## amorphous InGaZnO4, Zn atom (neighbours O at 1.92, 2.07, 2.12 and 2.18 Å; H at 1.97 Å; nearest metal Ga at 3.19 Å; 1.97 Å from the defect) at interstitial H (charge 0; as H on metal; nearest metals Zn at 2.0 Å, Ga at 2.5 Å, Zn at 2.6 Å, Ga at 2.8 Å and Ga at 3.2 Å)
r2SCAN meta-GGA results
remark: a learned potential made the glass; the structure isn't a minimum in HSE06; this form is never the stable one in HSE06
s-orbital spin population in the atom's PAW sphere: -0.002 electrons
p-electron spin moment of the atom within its PAW sphere: 0.000 electrons
n_d↑ − n_d↓ in the atom's PAW sphere: 0.021 electrons